Computed values

PET-MAD corrected by r2SCAN, by classical dynamics predicts that BeV2O6 (P-1) (temperature: 800) has a mean linear thermal expansivity α in the range 300–800 K of -8.1 10⁻⁶/K.